Simulation summary

ωB97M-V//ωB97X-D3(BJ) run on gas-phase dissociation SiMe2(NC4H8)⁺ → SiMe2⁺ + NC4H8, ligand: pyrrolidino (remark: not checked against measurements) finished: dissociation energy at 0 K = 5.32 eV
r²SCAN+rVV10 run on am-Al2O3 with a surface F concentration of 7.2 at./nm², F atom (bonded to B) of intact adsorbed BF3, coverage 0.90 per nm² (remark: one small patch, and a learned potential made the glass; the surface is metastable, as it has a lower form; a bond of the surface opens) finished: bond length F-B = 1.32 Å, height above the adsorbate-free surface's top heavy atom = 0.0 Å
HSE06 ΔSCF on r²SCAN+rVV10 geometries run on amorphous InGaZnO4 with 6.9 OH per nm², C atom (in CH3Al; bonded to 3 H and Al) of the adsorbed product of the step O-H* + O-AlMe2* → (O)2AlMe* + CH4 (earlier: AlMe3 monomer binds at O-H and loses Me as CH4), coverage 0.86 per nm² (remark: its lab check passed, but had no case like this; one small patch, and a learned potential made the glass; the surface is metastable, as it has a lower form; the product may have lower forms) finished: core-level C 1s binding energy (from the vacuum level of the adsorbate-free surface, calibrated to one measured line) = 287.92 eV
RPBE run on Nb impurity at the bcc-Mo Σ11(332)[1-10] STGB, one solute atom per 0.93 nm² (remark: only its sign in r2SCAN was checked against measurements) finished: Rice-Wang change in the work of separation per solute atom (negative if embrittling) (solute at its most stable site on either fracture surface) = 0.04 eV
r²SCAN+rVV10 + harmonic transition-state theory on rescaled rev-vdW-DF2 geometries and vibrations run on B out-diffusion at the Al/Sc-terminated Al3Sc(111) surface, 1.1 B atoms/nm², from its most stable site 2.15 to 4.3 Å deep to that up to 2.15 Å deep (remark: not checked against measurements; a host atom moved far off its site) finished: log10 of the rate constant in s⁻¹ (200 °C) = -4.5, log10 of the rate constant in s⁻¹ (300 °C) = -1.5, log10 of the rate constant in s⁻¹ (400 °C) = 0.6
LC-ωPBE-D3(BJ)/SMD//B3LYP-D4 with no outer waters run on the aqueous conversion of [Cu(C10H12N2O8)]²⁻ (distorted octahedral, doublet, ligand bound by 2 amine N and 4 carboxyl O) to [Cu(C10H12N2O8)(H2O)]²⁻ (square pyramidal, doublet, ligand bound by 2 amine N and 2 carboxyl O), balanced by liquid water; ligand, in any protonation state: ethylenediaminetetraacetate (remark: not checked against measurements) finished: standard Gibbs energy change at 25 °C = 25.2 kJ/mol
rev-vdW-DF2 run on the reaction cyclo[CCCH2CCHCHCHCH]* → cyclo[CCCH2CCCHCHCH]* + H* on Al/Ir-terminated IrAl(110) (remark: this method missed its lab check) finished: activation barrier from the adsorbed reactant = 0.86 eV
optB88-vdW//r²SCAN+rVV10 run on amorphous Si3N4 with 4.3×10¹⁴ cm⁻² NH2 and 4.3×10¹⁴ cm⁻² NH, reaction N-H* + Mo(NMe2)4 → N-Mo(NMe2)3* + HNMe2 (Mo(NMe2)4 = tetrakis(dimethylamido)molybdenum) at a full inhibitor layer of acetylacetone (enol) (bound by Hacac + NH2* → C5H7O2* + NH3; 3.4 per nm²), less one molecule per cell,, 1.16 nm² cell (remark: not checked against measurements; its edge-sharing tetrahedra may be unusually reactive; its electronic state is in doubt; one patch of a glass that a learned potential made; the slab has a lower form) finished: reaction energy (from the separated reactants to the adsorbed products) = 1.28 eV
RPBE run on Ag [Fm-3m] finished: lattice constant a = 4.211 Å [experimental value: a = 4.08 Å]
RPBE run on NiAl (CsCl prototype), Σ3 (112)[1-10] symmetric tilt grain boundary, Co on Al site, one solute atom per 0.80 nm² (remark: not checked against measurements) finished: Rice-Wang change in the work of separation per solute atom (negative if embrittling) (solute at its most stable site on either fracture surface) = 0.29 eV
PBE0-D3(BJ)//ωB97X-D3(BJ) run on gas-phase electron–C2F2 collision process yielding the C2F⁺ fragment ion, a neutral F atom and 2 free electrons, parent molecule: difluoroacetylene finished: thermochemical threshold energy at 0 K = 16.44 eV
rev-vdW-DF2 run on Si(111) slab with a single H atom adsorbed on every top-layer atom, band of the bend of SiH bonded to three Si (10 modes per cell) at the reacting site before the step Si-H* + Hf(NEtMe)4 → Si-Hf(NEtMe)3* + HNEtMe, 1.2 nm² cell finished: harmonic wavenumber (intensity-weighted mean) = 601 cm-1